Calculated properties

1. Cd$_{6}$STe$_{5}$ (C2/m): PBEsol avg. NN distance at the Cd site (6 neighbors) 2.957 Å
2. Cd$_{2}$Sb$_{2}$O$_{7}$ (C2/m): PBEsol avg. NN distance at the Cd site (6 neighbors) 2.305 Å